Calculated properties

compound, space group, system, method, result
MgRu2O6, "P4_2/mnm, tetragonal", -, DFT (r2SCAN), density 5.60 g/cm³; energy above competing phases -67 meV/atom; cohesive energy 5.01 eV/atom
Fe3PdN, Pm-3m, (111) surface, DFT (r2SCAN), surface energy 2.0 J/m2
CuPt-ordered InGaP2, R3m, -, DFT (r2SCAN), electronic permittivity by r2SCAN 9.71
TiCu3(103) surface, "P4/nmm, tetragonal", -, DFT (r2SCAN), surface energy 1.9 J/m2